Simulation summary

PET-OMat-S (machine-learned potential) gives In4MnMgSe3S5 in Cm a v_t (polycrystal) of 2.136 km s⁻¹ and a Θ_D (elastic) of 246.9 K.
SevenNet-0 (machine-learned potential) predicts that Ni4Co4FeMn in Pmm2 has a v_t (polycrystal) of 2.677 km s⁻¹ and a Θ_D (elastic) of 404.0 K.